DFT results

α-cristobalite SiO2(101) with 4.9 single silanols per nm², reaction O-H* + Hf(NEt2)4 → O-Hf(NEt2)3* + HNEt2 (first ligand exchange), 1.63 nm² cell
functional: r²SCAN+rVV10
remark: not checked against measurements; includes a rearrangement after desorption; other bonds change too
product desorption energy: -0.46 eV